DFT results

Formula; Symmetry; System; Method; Mean radial shift ⟨Δr⟩ of the defect's first neighbours (negative if inward) [angstrom]; Maximum host-atom displacement [angstrom]
CaAu; Cmcm; neutral Au vacancy, 24-atom cell; DFT-r2SCAN; 0.010; 0.081
In4La3Ge; I4/mcm, tetragonal; neutral missing In atom, 32 atoms per supercell; DFT-r2SCAN; -0.008; 0.212
Zn2CdS2Te; P3m1, trigonal; neutral missing Cd atom, 24 atoms per supercell; DFT-r2SCAN; -0.130; 0.179
Ga2In5As2Sb5; R3m, rhombohedral; neutral missing Sb atom (site 1 of 5), 42 atoms per supercell; DFT-r2SCAN; -0.349; 0.568
Hf3S3Se2Te; P3m1, trigonal; neutral Se antisite on the Te site, 36 atoms per supercell; r2SCAN+D3(BJ); -0.041; 0.042
VTa2NbC4; R3m; neutral V vacancy, 32-atom cell; DFT-r2SCAN; 0.051; 0.114
scandium orthotantalate; P2/m, monoclinic; neutral missing Sc atom, 24 atoms per supercell; r2SCAN+D3(BJ); 0.236; 0.295
VNi6In; P4/mmm; neutral Ni-on-V antisite, 32-atom cell; DFT-r2SCAN; 0.003; 0.014